Q: What does r2SCAN+rVV10 give for trigonal MoSe3TeZr (#156) (-1% (0001) biaxial strain)?
A: The strain normal to the (0001) plane is 0.582 %.